DFT results

## the reaction CH3C* → CH3* + C* on N-terminated ε-TaN(10-11)
RPBE//rev-vdW-DF2 results
activation barrier relative to the adsorbed reactant: 1.83 eV